Computed values

## Co at the (21-31) twin boundary in hcp Ru, substituting for Ru, 1.07 solute atoms per nm²
PBEsol + Landauer transport results
remark: the same calculation in r2SCAN missed its lab check on pure metals' clean boundaries; what a magnetic solute adds depends strongly on the functional; the functionals differ on the solute's moment; may not be converged; its magnetic state is unsure
specific resistance of one spin channel alone (spin up): 1.54 fΩ m²
specific resistance of one spin channel alone (spin down): 1.54 fΩ m²

## the (30-31)[1-210] symmetric tilt grain boundary in hcp Ti
PBEsol + Landauer transport results
remark: the same calculation in r2SCAN missed its lab check; its magnetic state is unsure
specific resistance of one spin channel alone (spin up): 4.88 fΩ m²
specific resistance of one spin channel alone (spin down): 4.88 fΩ m²

## Mn substituting for Ni at the (111) twin boundary in MnP-type NiSi, 2.63 solute atoms per nm²
r2SCAN + Landauer transport results
remark: this method missed its lab check on pure metals' clean boundaries; what a magnetic solute adds depends strongly on the functional; may not be converged
specific resistance of one spin channel alone (spin up): 3.19 fΩ m²
specific resistance of one spin channel alone (spin down): 4.30 fΩ m²

## Mn at the Σ9 (114)[1-10] symmetric tilt grain boundary in fcc Rh, substitutional at Rh site, 0.82 solute atoms/nm²
PBEsol + Landauer transport results
remark: the same calculation in r2SCAN missed its lab check on pure metals' clean boundaries; what a magnetic solute adds depends strongly on the functional; may not be converged
specific resistance of one spin channel alone (spin up): 0.903 fΩ m²
specific resistance of one spin channel alone (spin down): 0.923 fΩ m²

## Co substituting for Al at the Σ3 (112)[1-10] symmetric tilt grain boundary of L1₂ Al₃Sc, GB solute coverage = 0.61 atoms nm⁻²
PBEsol + Landauer transport results
remark: the same calculation in r2SCAN missed its lab check on pure metals' clean boundaries; what a magnetic solute adds depends strongly on the functional; the functionals differ on the solute's moment; may not be converged; its magnetic state is unsure
specific resistance of one spin channel alone (spin up): 3.88 fΩ m²
specific resistance of one spin channel alone (spin down): 3.88 fΩ m²

## manganese at a Σ5 (001) twist grain boundary in face-centered cubic copper, substitutional at Cu site, 1.56 solute atoms/nm²
PBEsol + Landauer transport results
remark: the same calculation in r2SCAN missed its lab check on pure metals' clean boundaries; what a magnetic solute adds depends strongly on the functional; may not be converged
specific resistance of one spin channel alone (spin up): 0.325 fΩ m²
specific resistance of one spin channel alone (spin down): 0.562 fΩ m²

## substitutional Mn on Ti sites at the (113) twin boundary in C54 TiSi₂, solute loading 1.4 atoms nm⁻², a the shortest axis, c the longest
r2SCAN + Landauer transport results
remark: this method missed its lab check on pure metals' clean boundaries; what a magnetic solute adds depends strongly on the functional; the functionals differ on the solute's moment; may not be converged
specific resistance of one spin channel alone (spin up): 3.79 fΩ m²
specific resistance of one spin channel alone (spin down): 3.55 fΩ m²